monoclinic HfO2 (space group P21/c), N on O's site next to a vacancy of O, on the O site with 3 Hf neighbours at a mean 2.08 Å and the O site with 3 Hf neighbours at a mean 2.08 Å, net spin 0 μB at charge +3 and 1 μB at charge +2, in a metastable form at charge +2 | r2SCAN + one-dimensional multiphonon theory with HSE06 coupling (remark: one charge is never the lowest (negative U); from an extrapolated curve; other routes probably dominate; depends on where the coupling is taken; such values missed their lab check badly, and real capture can be far faster) | direct non-radiative multiphonon capture cross-section for electrons at 300 K, defect initially in charge state +3 5.2e-15 cm²
As_Si substituent at a Si dangling-bond site with three N back-bonds near the Si3N4/polar-GaN interfaces, 5.1 Å deep in a-Si3N4 on N-face GaN (000-1), interface 2 | r2SCAN (remark: one site in one model; not checked against measurements) | passivation reaction energy (negative if exothermic) exchanging atoms with grey As and Si (Fermi level at mid-gap of GaN) 1.02 eV
Na/W(100) (single adatom) | transition-state theory on PBEsol with r2SCAN+rVV10's prefactor (remark: the same calculation in r2SCAN+rVV10 missed its lab check on barriers) | rate constant k_hop(25 °C) per path, easiest direction 7.3e+09 s⁻¹ | rate constant k_hop(100 °C) per path, easiest direction 2.2e+10 s⁻¹ | rate constant k_hop(250 °C) per path, easiest direction 7.8e+10 s⁻¹
Al(CH3)2Cl on γ-TiAl(110), Al-terminated, precovered with F (17.5 nm⁻²), surface cell area 1.37 nm² | rev-vdW-DF2 (remark: the surface itself rearranges; the layer has a lower arrangement that the search missed; may include a further rebuilding of the surface) | total net Bader charge summed over the adsorbate atoms 0.08 e | work-function difference between the surface with and without the adsorbate -0.20 eV | highest harmonic wavenumber of the adsorbate 3008 cm^-1
bixbyite In2O3 (space group Ia-3, no. 206), point defect Tc_In, In site with O coordination number 6 and average bond distance 2.19 Å, supercell moment 2 μB for charge +2, 3 μB for charge +1, metastable atomic arrangement for charge +1 | HSE06 + one-dimensional multiphonon theory (remark: other routes probably dominate; such values missed their lab check badly, and real capture can be far faster) | direct non-radiative multiphonon capture cross-section for electrons at 300 K, defect initially in charge state +2 4.8e-18 cm² | direct non-radiative multiphonon capture cross-section for electrons at 150 K, defect initially in charge state +2 1e-17 cm² | direct non-radiative multiphonon capture cross-section for electrons at 450 K, defect initially in charge state +2 3e-18 cm² | electron trapping coefficient at 300 K via direct multiphonon emission, trap charge state +2 prior to capture 1.2e-10 cm³/s | activation energy of the electron capture cross-section near 300 K, charge state +2 -0.03 eV
strained SiO2 cluster model Si(OH)2O(SiH2O) (ring), Si-O bond of Si(OH)2-O, aqueous cleavage by HF with HCl, associative mechanism, 3 additional explicit waters, preformed etchant complex at 1 mol/L | ωB97M-V/C-PCM//B3LYP-D4 (remark: this method missed its lab check) | ΔG‡(25 °C, largest rise from reactants or any earlier minimum) 29.9 kJ/mol | log10 k (Eyring, per bond, k in s⁻¹, 25 °C, 1 M preassociated etchant) 7.5
8-formula-unit BaTiO3 perovskite supercell with 4 Na substituted for Ba and 4 Ta for Ti, one SQS supercell, zero stress, Cc symmetry, a_pc ≤ b_pc ≤ c_pc | PBEsol (remark: the same calculation in PBEsol on the r2SCAN+rVV10 structure missed its lab check) | electronic dielectric constant along a 5.58 | ion-clamped dielectric constant along b 5.47 | high-frequency relative permittivity parallel to the c axis 5.47
amorphous 1:1:4 indium-gallium-zinc oxide, O atom (bonded to 1 Ga and 3 Zn; 3.28 Å from the defect) at an O vacancy (charge 0; the missing O was bonded to 3 Zn; nearest metals Zn at 1.6 Å, Zn at 1.7 Å, Zn at 2.1 Å, Zn at 3.0 Å and Zn at 3.0 Å) | r2SCAN (remark: not checked against measurements; a learned potential made the glass; with the core hole its sign may differ) | O 1s XPS binding energy shift (initial-state approximation) referenced to the mean of all O sites in the defect-free film -0.18 eV | change in the atom's initial-state O 1s binding energy on introducing the defect -0.04 eV
amorphous In-Zn oxide (In:Zn = 1:3), Zn atom (bonded to 5 O at 1.94 to 2.44 Å), defect-free, quenched sample 7 | HSE06 on r2SCAN geometries (remark: such values missed their lab check; a learned potential made the glass) | C_Q (e²qQ/h) of ⁶⁷Zn 24.1 MHz
gaseous InCl2(NSi2H6), name: dichloro(disilylamido)indium | binary-encounter-Bethe (BEB) theory on G0W0 levels//ωB97X-D3(BJ) (remark: not checked against measurements) | electron-impact TICS at 100 eV 20.1 Å² | electron-impact TICS at 200 eV 15.7 Å² | electron-impact TICS at 500 eV 9.18 Å² | electron-impact TICS at 1000 eV 5.56 Å²
wurtzite GaN (space group P63mc), interstitial N next to interstitial N, charge 0, C1 symmetry | HSE06 at r2SCAN's lattice | minimum N-N bond distance at the defect site 1.226 angstrom
second transition state in the aqueous cleavage of the Si-O bond of SiF3-OAl(OH)3⁻ (a cluster model of a silicate of Al) by OH⁻, 3 further explicit waters, etchant at 1 mol/L, associative path; at this point: 2 H transfers | ωB97M-V/SMD//B3LYP-D4 (remark: continuum solvation is poor at so high a charge) | Wiberg bond index (WBI) for the Si-O bond to the departing group 0.81 | IAO atomic charge at the Si centre 2.01 e | net atomic charge of the leaving O from IAO population analysis -1.09 e
B-Nb2O5 (space group C2/c), Au on Nb's site, in the growth that favours it most, with chemical potentials relative to the elements of 0 eV for Au and -7.36 eV for Nb | r2SCAN with HSE06 band edges (remark: not checked against measurements) | formation energy at the VBM for charge state +4 0.29 eV | formation energy at the VBM for charge state +3 0.87 eV | formation energy at the VBM for charge state +2 2.13 eV | formation energy at the VBM for charge state +1 3.29 eV | formation energy at the VBM for charge state 0 4.43 eV | formation energy at the VBM for charge state -1 6.69 eV
a-InZnO (In:Zn = 1:2), O atom (bonded to 2 In and 2 Zn; 3.84 Å from the defect) at interstitial H (charge +1; as a hydroxyl; nearest metals In at 2.5 Å, In at 2.5 Å, In at 2.6 Å, In at 2.7 Å and In at 3.5 Å) | HSE06 on r2SCAN geometries (remark: such values missed their lab check; a learned potential made the glass; includes a lasting rearrangement of the glass) | oxygen-17 quadrupolar coupling C_Q 2.31 MHz
c-BN, point defect Ni_B, q = 0, S = 3/2, approximately T_d symmetry | HSE06 | combined contribution of all boron atoms to the net spin magnetisation 0.05 electrons | combined contribution of all nitrogen atoms to the net spin magnetisation 1.12 electrons | combined contribution of all nickel atoms to the net spin magnetisation 1.83 electrons
HfF4(100) carrying one additional HfF4 formula unit, reaction Hf(Me2amd)3* + F* → HfF(Me2amd)3(g) (Me2amd = N,N'-dimethylacetamidinate) at the added Hf atom (originally bonded to 6 F), 1.52 nm² surface cell | RPBE//r2SCAN+rVV10 (remark: not checked against measurements; a state may be metastable) | desorption energy of the volatile etch product 0.19 eV
cubic CaF2, point defect Nb_Ca | DD-RSH-CAM | max. stable charge state q 3 e | lowest stable defect charge state -1 e
Ni at the Σ9 (111)/(-1-15)[1-10] asymmetric tilt grain boundary in fcc Cu, substituting on the most open Cu site, one solute atom per 1.00 nm² | r2SCAN (remark: this method missed its lab check) | ΔE_seg (bulk Cu substitutional reference, negative = exothermic segregation) 0.12 eV
molecular O2 at an interstitial site in a-Ga-Zn-O (Ga:Zn atomic ratio 5:1), next to a void, where at charge 0 it settles as molecular O2 in the triplet state, both O atoms lacking bonds to metal cations | HISS (remark: a learned potential made the glass; not checked against measurements, and a related check on crystals missed; one site in one model) | charge-state transition level (0/2-) under the CBM 1.35 eV | charge-state transition level (0/-) under the CBM 1.39 eV | charge-state transition level (-/2-) under the CBM 1.31 eV
short-circuited Ru(0001)/Hf0.5Zr0.5O2(001)/Ru(0001) capacitor with a polar Pca2_1 film, 8 cation planes thick, ordered alloy, hcp Ru strained to fit the film, abrupt single-domain model, polarization counted from cubic fluorite, polarized from bottom to top, with one O moved from the film's outermost layer into the electrode at the top interface, one per 79 Å², neutral cell, planes counted from the interface that the polarization points away from | r2SCAN+rVV10 (remark: not checked against measurements; the electrode is strained by up to 5.9%) | LDOS at E_F (cation plane 7) 0.0067 per eV per cation | LDOS at E_F (cation plane 8) 0.14 per eV per cation
isomerization of adsorbed cyclo[C(CH3)(NCH3)N(CH3)Si] to adsorbed SiN(C(CH3)(NCH3))(CH3) on the (111) facet of Ni | optB88-vdW//rev-vdW-DF2 (remark: not checked against measurements; a bond is so stretched that an adsorbate may be little more than its pieces) | energy of reaction with all species adsorbed separately -0.58 eV
splitting of a free BCl2(NC4H8) molecule into neutral BCl(NC4H8) and Cl fragments, ligand: pyrrolidino | ωB97M-V//ωB97X-D3(BJ) (remark: not checked against measurements) | bond dissociation energy (BDE) at 0 K 5.31 eV
amorphous SiO2 with a monoclinic HfO2(001) overlayer, O atom (bonded to 1 Si at 1.62 Å and 1 Hf at 1.97 Å with an angle of 105°; 3.2 Å from the defect's centre; 0.4 Å into the amorphous SiO2 from the interface) at an O vacancy with 2 Al in place of 2 Hf beside it (charge -2; 1.3 Å into the monoclinic HfO2 from the interface) in a stack | HSE06 (remark: one small model of the interface; includes a wider rearrangement of the stack) | net charge on O from ground-state IAO population analysis -0.83 e
amorphous In-Ga-Zn oxide (In:Ga:Zn = 3:2:1), O atom (bonded to 1 In, 1 Ga and 1 Zn; 2.54 Å from the defect) at interstitial H (charge -1; as H on metal; nearest metals Zn at 1.8 Å, In at 1.8 Å, In at 2.7 Å, Zn at 3.3 Å and Zn at 3.3 Å) | r2SCAN (remark: not checked against measurements; a learned potential made the glass; usually not the lowest form at this charge; without the cell's charged background, about 0.2 eV higher per unit of positive charge; with the core hole its sign may differ) | O 1s XPS binding energy shift (initial-state approximation) referenced to the mean of all O sites in the defect-free film -0.80 eV | change in the atom's initial-state O 1s binding energy on introducing the defect -0.35 eV
the gas-phase ligand exchange Sn(CH3)4 + Si(CH3)3(N(CH3)2) → Sn(N(CH3)2)(CH3)3 + Si(CH3)4 | ωB97X-D3(BJ) | d(Sn-C) for the reacting bond of reactant 1 2.14 angstrom | Mayer bond order of the reacting Sn-C bond in the first reactant 1.02 | Hirshfeld partial charge on the Sn atom of the first reactant 0.52 e | Si–N bond length (reacting bond, second reactant) 1.74 angstrom | Mayer bond order of the reacting Si-N bond in the second reactant 1.07 | Hirshfeld charge on Si in the second reactant 0.41 e
a-SiOₓ, x = 1.5, with a single Ni interstitial, net charge 0, mean of per-cell minimum-energy sites | r2SCAN (remark: not checked against measurements; the glass is a bond-switching model) | E_sol (ref. bulk Ni) 1.51 eV | solution energy with a gas-phase Ni atom as reference -3.08 eV
molecular O2 at an interstitial site in a-Ga-Zn-O (Ga:Zn atomic ratio 1:1), averaged over void-adjacent sites | HSE06 (relaxed in HSE06) (remark: a learned potential made the glass; not checked against measurements, and a related check on crystals missed) | charge-state transition level (0/2-) under the CBM 0.97 eV | charge-state transition level (0/-) under the CBM 1.00 eV | charge-state transition level (-/2-) under the CBM 0.93 eV
clean Si(001)-(2×1) surface, band of the bend of GeH bonded to three Si (2 modes per cell) at the reacting site after the step PH3(g) → PH2* + H* (at the two atoms of one dimer (bare Si and bare Ge)), cell area 2.4 nm² | r2SCAN+rVV10 (remark: not checked against measurements; the product may have lower forms) | out-of-plane IR intensity per cell 0.0 km/mol
GaF3(01-12) carrying one additional GaF3 formula unit, reaction Ga* + 3 F* + 3 HI(g) → GaI3(g) + 3 HF(g) at the added Ga atom (originally bonded to 6 F), 2.01 nm² surface cell | RPBE//r2SCAN+rVV10 (remark: r2SCAN+rVV10 missed its lab check on which materials etch) | energy of the overall reaction per atom removed -0.74 eV
the reaction CH3CH(CH3)OH* → CH3CH(CH3)O* + H* on Ru(0001) precovered with 2.9 tmm per nm², 1.02 nm² cell, tmm: trimethylenemethane | r2SCAN+rVV10//rev-vdW-DF2 (remark: the same calculation in rev-vdW-DF2 missed its lab check on clean surfaces' barriers) | activation energy from the adsorbed reactant 0.84 eV | apparent activation energy relative to the gas-phase reactant 0.44 eV
amorphous 5:1:3 indium-gallium-zinc oxide, Ga atom (bonded to 5 O; 2.37 Å from the defect) at interstitial H (charge -1; as H on metal; nearest metals Zn at 1.7 Å, Zn at 1.9 Å, In at 2.3 Å, Ga at 2.4 Å and Zn at 3.1 Å) | LAK on r2SCAN geometries (remark: such values missed their lab check; a learned potential made the glass; usually not the lowest form at this charge) | ⁷¹Ga quadrupolar coupling constant C_Q 21.4 MHz
β-Si3N4, Va_N-Ti_Si, N site with Si coordination number 3 and average bond distance 1.73 Å, supercell moment 0 μB for charge +3, 1 μB for charge +2, metastable atomic arrangement for charge +3 | HSE06 (remark: one charge is never the lowest (negative U)) | configuration coordinate displacement ΔQ for the +3/+2 transition 3.49 amu^½ Å | maximum atomic displacement between charge states +3 and +2 0.59 angstrom